First-principles data

Q: What does r2SCAN give for Gd2W3O12 (space group Pba2)?
A: The mean Bader charge on gadolinium atoms is 2.31 e, the mean Bader charge on tungsten atoms is 2.98 e and the mean Bader charge on oxygen atoms is -1.13 e.

Task: estimate the r2SCAN result for RaRh4O8 (space group R-3m, No. 166).
Answer: mean Bader charge on radium atoms 1.73 e, mean Bader charge on rhodium atoms 1.47 e and mean Bader charge on oxygen atoms -0.95 e

Q: What does r²SCAN+rVV10 give for Rb4Np3S10 (space group I4/mmm, No. 139)?
A: The mean Bader charge on rubidium atoms is 0.84 e, the mean Bader charge on neptunium atoms is 2.00 e and the mean Bader charge on sulfur atoms is -0.94 e.

Q: What does r2SCAN give for Hf5VSi4 (space group P4/m, No. 83)?
A: The mean Bader charge on hafnium atoms is 1.23 e, the mean Bader charge on vanadium atoms is 0.52 e and the mean Bader charge on silicon atoms is -1.67 e.